{"compound": "SbAs3Se4F6", "space_group": "P21/m", "method": "r²SCAN+D4", "density [g/cm³]": 4.20, "energy above competing phases [meV/atom]": 59}